Simulation summary

Crystal & Space group & Theory & Result \\
\hline
ZnPt$_2$Pd & Cmmm, No. 65 & r²SCAN & elastic constant C$_{44}$ 98.6 GPa; elastic constant C$_{55}$ 59.6 GPa; elastic constant C$_{66}$ 89.9 GPa \\
CoPt5 & C2/m & r²SCAN & elastic constant C$_{46}$ 11.1 GPa \\
MgLaGe & P4/nmm, No. 129 & r²SCAN & elastic constant C$_{11}$ 122 GPa; elastic constant C$_{12}$ 29.3 GPa; elastic constant C$_{13}$ 34.4 GPa; elastic constant C$_{33}$ 100 GPa; elastic constant C$_{44}$ 39.2 GPa; elastic constant C$_{66}$ 55.2 GPa \\
Mn2O3 & R-3 & r2SCAN+U & elastic constant C$_{15}$ 2.7 GPa \\